SiO2 in Fd-3m by PBE0@PBE → calculated band gap 7.98 eV [expt.: SiO2 (phase not stated): band gap 9.0 eV (indirect)]